Q: What does MACE-MPA-0 (machine-learned potential) give for SnCu₁₄Mn [P4/mmm, #123]?
A: The C44 is 72.69 GPa, the Poisson's ratio νH in the Hill approximation is 0.351, the polycrystalline longitudinal sound velocity is 4.527 km s⁻¹, the transverse elastic wave velocity in the polycrystal is 2.169 km s⁻¹ and the elastic-constant Debye temperature TD is 310.4 K.

Task: estimate the MACE-MPA-0 (machine-learned potential) result for PbBeN₂ [I4̄2d, #122] (using the BeGeN₂ cell parameters).
Answer: C44 119.6 GPa, Poisson's ratio νH in the Hill approximation 0.414, polycrystalline longitudinal sound velocity 6.398 km s⁻¹, transverse elastic wave velocity in the polycrystal 2.453 km s⁻¹ and elastic-constant Debye temperature TD 391.7 K

Q: What does PET-OMat-S (machine-learned potential) give for GaAl₂Fe₃ [P3̄m1, #164]?
A: The C44 is 60.88 GPa, the Poisson's ratio νH in the Hill approximation is 0.315, the polycrystalline longitudinal sound velocity is 6.226 km s⁻¹, the transverse elastic wave velocity in the polycrystal is 3.235 km s⁻¹ and the elastic-constant Debye temperature TD is 471.4 K.

Task: estimate the MEAM (force field) result for CoFe₂Mn [I4/mmm, #139].
Answer: C44 94.31 GPa, Poisson's ratio νH in the Hill approximation 0.352, polycrystalline longitudinal sound velocity 5.730 km s⁻¹, transverse elastic wave velocity in the polycrystal 2.737 km s⁻¹ and elastic-constant Debye temperature TD 403.9 K

Task: estimate the PET-OMat-S (machine-learned potential) result for Cd₃BeMg₂Te₆ [P3m1, #156].
Answer: C44 12.18 GPa, Poisson's ratio νH in the Hill approximation 0.338, polycrystalline longitudinal sound velocity 3.366 km s⁻¹, transverse elastic wave velocity in the polycrystal 1.667 km s⁻¹ and elastic-constant Debye temperature TD 172.8 K

Q: What does MACE-MPA-0 (machine-learned potential) give for CuSb₂PtO₆ [R3, #146]?
A: The C44 is 9.76 GPa, the Poisson's ratio νH in the Hill approximation is 0.349, the polycrystalline longitudinal sound velocity is 2.797 km s⁻¹, the transverse elastic wave velocity in the polycrystal is 1.345 km s⁻¹ and the elastic-constant Debye temperature TD is 186.0 K.

Q: What does PET-MAD-S 1.6 (machine-learned potential) give for BeHgSn2As4 [I-4]?
A: The C44 is 42.30 GPa, the Poisson's ratio νH in the Hill approximation is 0.276, the polycrystalline longitudinal sound velocity is 4.074 km s⁻¹, the transverse elastic wave velocity in the polycrystal is 2.264 km s⁻¹ and the elastic-constant Debye temperature TD is 256.1 K.

Task: estimate the SevenNet-0 (machine-learned potential) result for Zn2SnSiO6 [R3].
Answer: C44 86.67 GPa, Poisson's ratio νH in the Hill approximation 0.301, polycrystalline longitudinal sound velocity 7.268 km s⁻¹, transverse elastic wave velocity in the polycrystal 3.875 km s⁻¹ and elastic-constant Debye temperature TD 594.4 K

Task: estimate the EAM (force field) result for CuAg₂Co₂ [I4mm, #107].
Answer: C44 65.80 GPa, Poisson's ratio νH in the Hill approximation 0.360, polycrystalline longitudinal sound velocity 4.350 km s⁻¹, transverse elastic wave velocity in the polycrystal 2.036 km s⁻¹ and elastic-constant Debye temperature TD 283.8 K

Q: What does MACE-MPA-0 (machine-learned potential) give for Nb2Fe2In [P4/mbm]?
A: The C44 is 76.07 GPa, the Poisson's ratio νH in the Hill approximation is 0.315, the polycrystalline longitudinal sound velocity is 5.011 km s⁻¹, the transverse elastic wave velocity in the polycrystal is 2.604 km s⁻¹ and the elastic-constant Debye temperature TD is 348.0 K.

Q: What does MACE-MPA-0 (machine-learned potential) give for InHfTi [P4/nmm, #129]?
A: The C44 is 11.14 GPa and the Poisson's ratio νH in the Hill approximation is 0.386.

Q: What does rev-vdW-DF2 give for B2 RuV?
A: The C44 is 102.8 GPa, the Poisson's ratio νH in the Hill approximation is 0.359, the polycrystalline longitudinal sound velocity is 6.285 km s⁻¹, the transverse elastic wave velocity in the polycrystal is 2.945 km s⁻¹ and the elastic-constant Debye temperature TD is 416.3 K.

Q: What does PET-MAD-S 1.6 (machine-learned potential) give for MgHgS2 [P3m1]?
A: The C44 is 14.22 GPa, the Poisson's ratio νH in the Hill approximation is 0.368, the polycrystalline longitudinal sound velocity is 3.968 km s⁻¹, the transverse elastic wave velocity in the polycrystal is 1.815 km s⁻¹ and the elastic-constant Debye temperature TD is 209.9 K.

Q: What does PET-MAD-S 1.6 (machine-learned potential) give for TaLiF₆ [P4₂/mcm, #132]?
A: The C44 is 8.67 GPa, the Poisson's ratio νH in the Hill approximation is 0.354, the polycrystalline longitudinal sound velocity is 3.148 km s⁻¹, the transverse elastic wave velocity in the polycrystal is 1.498 km s⁻¹ and the elastic-constant Debye temperature TD is 219.0 K.

Task: estimate the SevenNet-0 (machine-learned potential) result for Ir₆FeTi [P6̄m2, #187] (remark: not the ground state).
Answer: C44 54.96 GPa, Poisson's ratio νH in the Hill approximation 0.398, polycrystalline longitudinal sound velocity 4.573 km s⁻¹, transverse elastic wave velocity in the polycrystal 1.882 km s⁻¹ and elastic-constant Debye temperature TD 262.2 K

Q: What does r2SCAN give for Ti₅AgCo₄ [P4/mmm, #123] (remark: doubtful)?
A: The C44 is 76.95 GPa, the Poisson's ratio νH in the Hill approximation is 0.290, the polycrystalline longitudinal sound velocity is 5.917 km s⁻¹, the transverse elastic wave velocity in the polycrystal is 3.215 km s⁻¹ and the elastic-constant Debye temperature TD is 441.8 K.